According to rev-vdW-DF2, an ordered monolayer of the phosphonic acid C6H7O3P (R-PO(OH)2 → RPO3H* + H*, R = phenyl, H* on a surface anion) on bare wurtzite ZnO(10-10) (2.98 molecules per nm², 1 per cell) (remark: this kind of calculation missed its lab check; such changes were mostly too negative) has a vacuum level shift ΔE_vac on coating, excluding band bending of -0.72 eV.
At the rev-vdW-DF2 level, an ordered monolayer of the phosphonic acid C6H2F5O3P (R-PO(OH)2 → RPO3H* + ½ H2, R = pentafluorophenyl) on pristine (111) facet of Pt (3 molecules per nm², 1 per cell) (remark: this kind of calculation missed its lab check; such changes were mostly too negative) shows a ΔΦ of -0.37 eV.
According to rev-vdW-DF2, an ordered monolayer of the thiol C11H25NS (R-SH → RS* + ½ H2, R = 11-aminoundecyl) on pristine (110) facet of Ta (3.72 molecules per nm², 2 per cell) (remark: this kind of calculation missed its lab check; such changes were mostly too negative) has a ΔΦ of -2.55 eV.
According to BEEF-vdW on rev-vdW-DF2 geometries, an ordered monolayer of the carboxylic acid C13H10O2 (R-COOH → RCOO* + ½ H2, R = biphenyl-4-yl) on pristine (100) facet of Cu (5.26 molecules per nm², 2 per cell) (remark: this kind of calculation missed its lab check; such changes were mostly too negative) has a ΔΦ of -1.19 eV.
According to optB88-vdW on rev-vdW-DF2 geometries, an ordered monolayer of the phosphonic acid C7H9O3P (R-PO(OH)2 → RPO3H* + ½ H2, R = benzyl) on bare Rh(111) (4.02 molecules per nm², 2 per cell) (remark: this kind of calculation missed its lab check; such changes were mostly too negative; noisy by about 0.05 eV) has a ΔΦ of -1.63 eV.
According to optB88-vdW on rev-vdW-DF2 geometries, an ordered monolayer of the thiol C11H22S (R-SH → RS* + ½ H2, R = undec-10-enyl) on bare Au(111) (5.49 molecules per nm², 2 per cell) (remark: this kind of calculation missed its lab check; without the metal adatoms that real thiolates bind; such changes were mostly too negative; noisy by about 0.05 eV; without the herringbone reconstruction) has a ΔΦ of -1.10 eV.
At the optB88-vdW on rev-vdW-DF2 geometries level, an ordered monolayer of the carboxylic acid C8H8O2 (R-COOH → RCOO* + H*, R = benzyl, H* on a surface anion) on uncoated rutile-phase TiO₂(110) (2.61 molecules per nm², 1 per cell) (remark: this kind of calculation missed its lab check; sensitive to the slab's thickness; such changes were mostly too negative) shows a vacuum level shift ΔE_vac on coating, excluding band bending of -1.76 eV.
At the rev-vdW-DF2 level, an ordered monolayer of the phosphonic acid C12H11O3P (R-PO(OH)2 → RPO3H* + ½ H2, R = biphenyl-4-yl) on bare RuAl(110) surface (3.99 molecules per nm², 2 per cell) (remark: this kind of calculation missed its lab check; r2SCAN+rVV10's magnetism here may be an artefact; such changes were mostly too negative) shows a ΔΦ of -2.25 eV.
At the r2SCAN+rVV10 on rev-vdW-DF2 geometries level, an ordered monolayer of the phosphonic acid C6H6F9O3P (R-PO(OH)2 → RPO3H* + H*, R = 1H,1H,2H,2H-perfluorohexyl, H* on a surface anion) on bare GaN(10-10) surface (2.43 molecules per nm², 2 per cell) (remark: this kind of calculation missed its lab check; such changes were mostly too negative; protons moved, so the layer isn't quite the equation's product) shows a vacuum level shift ΔE_vac on coating, excluding band bending of 1.26 eV.
At the r2SCAN+rVV10 on rev-vdW-DF2 geometries level, an ordered monolayer of the carboxylic acid C13H10O2 (R-COOH → RCOO* + ½ H2, R = biphenyl-4-yl) on bare Al(111) (3.63 molecules per nm², 1 per cell) (remark: this kind of calculation missed its lab check; such changes were mostly too negative; a thicker slab binds a little more weakly) shows a ΔΦ of -1.43 eV.
At the rev-vdW-DF2 level, an ordered monolayer of the amine C8H19N (R-NH2 → RNH2*, R = octyl) on pristine (111) facet of Ni (4.81 molecules per nm², 1 per cell) (remark: this kind of calculation missed its lab check; such changes were mostly too negative) shows a ΔΦ of -3.14 eV.
At the optB88-vdW on rev-vdW-DF2 geometries level, an ordered monolayer of the thiol C8H18S (R-SH → RS* + ½ H2, R = octyl) on bare ZrN(100) surface (3.18 molecules per nm², 1 per cell) (remark: this kind of calculation missed its lab check; such changes were mostly too negative; noisy by about 0.05 eV) shows a ΔΦ of 0.90 eV.
At the r2SCAN+rVV10 on rev-vdW-DF2 geometries level, an ordered monolayer of the thiol C4H10S (R-SH → RS* + H*, R = butyl, H* on a surface anion) on uncoated hexagonal La₂O₃ (0001) (2.99 molecules per nm², 2 per cell) (remark: this kind of calculation missed its lab check; such changes were mostly too negative; includes a rearrangement of the surface) shows a vacuum level shift ΔE_vac on coating, excluding band bending of -0.39 eV.
According to r2SCAN+rVV10 on rev-vdW-DF2 geometries, an ordered monolayer of the sulfonic acid C12H26O3S (R-SO3H → RSO3* + H*, R = dodecyl, H* on a surface anion) on bare tetragonal SrTiO3(001), TiO2-ended (4.95 molecules per nm², 3 per cell) (remark: this kind of calculation missed its lab check; such changes were mostly too negative) has a vacuum level shift ΔE_vac on coating, excluding band bending of -0.08 eV.
According to r2SCAN+rVV10 on rev-vdW-DF2 geometries, an ordered monolayer of the carboxylic acid C3H6O2 (R-COOH → RCOO* + ½ H2, R = ethyl) on pristine (111) facet of Ir (3.93 molecules per nm², 1 per cell) (remark: this kind of calculation missed its lab check; such changes were mostly too negative) has a ΔΦ of -2.03 eV.
At the rev-vdW-DF2 level, an ordered monolayer of the alcohol C12H26O (R-OH → RO* + H*, R = dodecyl, H* on a surface anion) on bare RuO₂(110) surface (3.4 molecules per nm², 2 per cell) (remark: this kind of calculation missed its lab check; r2SCAN+rVV10's magnetism here may be an artefact; such changes were mostly too negative; without spin, though the layer may be magnetic) shows a ΔΦ of -0.68 eV.
According to BEEF-vdW on rev-vdW-DF2 geometries, an ordered monolayer of the phosphonic acid C10H6F17O3P (R-PO(OH)2 → RPO3H* + ½ H2, R = 1H,1H,2H,2H-perfluorodecyl) on pristine (0001) facet of Ti (2.25 molecules per nm², 1 per cell) (remark: this kind of calculation missed its lab check; r2SCAN+rVV10's magnetism here may be an artefact; such changes were mostly too negative; without spin, though the layer may be magnetic) has a ΔΦ of -0.73 eV.
According to optB88-vdW on rev-vdW-DF2 geometries, an ordered monolayer of the thiol C18H38S (R-SH → RS* + ½ H2, R = octadecyl) on pristine (110) facet of Nb (4.34 molecules per nm², 1 per cell) (remark: this kind of calculation missed its lab check; such changes were mostly too negative; noisy by about 0.05 eV) has a ΔΦ of -2.10 eV.
At the r2SCAN+rVV10 on rev-vdW-DF2 geometries level, an ordered monolayer of the phosphonic acid C7H9O3P (R-PO(OH)2 → RPO3H* + ½ H2, R = benzyl) on pristine (0001) facet of Ru (3.17 molecules per nm², 1 per cell) (remark: this kind of calculation missed its lab check; such changes were mostly too negative) shows a ΔΦ of -1.98 eV.
According to rev-vdW-DF2, an ordered monolayer of the phosphonic acid C11H26NO3P (R-PO(OH)2 → RPO3H* + H*, R = 11-aminoundecyl, H* on a surface anion) on bare AlN(10-10) surface (4.32 molecules per nm², 2 per cell) (remark: this kind of calculation missed its lab check; such changes were mostly too negative; protons moved, so the layer isn't quite the equation's product; the molecules pull a cation off the surface, and may etch it) has a vacuum level shift ΔE_vac on coating, excluding band bending of -1.66 eV.
At the optB88-vdW on rev-vdW-DF2 geometries level, an ordered monolayer of the thiol C8H18S (R-SH → RS* + ½ H2, R = octyl) on bare CoSi2(111), ending in a Si-Co-Si trilayer (3.28 molecules per nm², 2 per cell) (remark: this kind of calculation missed its lab check; such changes were mostly too negative; noisy by about 0.05 eV) shows a ΔΦ of -1.55 eV.
According to optB88-vdW on rev-vdW-DF2 geometries, an ordered monolayer of the amine C4H11N (R-NH2 → RNH2*, R = butyl) on bare NiAl(110) surface (4.33 molecules per nm², 1 per cell) (remark: this kind of calculation missed its lab check; such changes were mostly too negative; noisy by about 0.05 eV) has a ΔΦ of -2.88 eV.
At the optB88-vdW on rev-vdW-DF2 geometries level, an ordered monolayer of the carboxylic acid C7HF5O2 (R-COOH → RCOO* + H*, R = pentafluorophenyl, H* on a surface anion) on bare (0001) surface of α-Al₂O₃ (3.41 molecules per nm², 2 per cell) (remark: this kind of calculation missed its lab check; such changes were mostly too negative) shows a vacuum level shift ΔE_vac on coating, excluding band bending of 0.08 eV.
At the r2SCAN+rVV10 on rev-vdW-DF2 geometries level, an ordered monolayer of the sulfonic acid C18H38O3S (R-SO3H → RSO3* + H*, R = octadecyl, H* on a surface anion) on uncoated rutile-phase GeO₂(110) (2.8 molecules per nm², 1 per cell) (remark: this kind of calculation missed its lab check; sensitive to the slab's thickness; such changes were mostly too negative) shows a vacuum level shift ΔE_vac on coating, excluding band bending of -1.96 eV.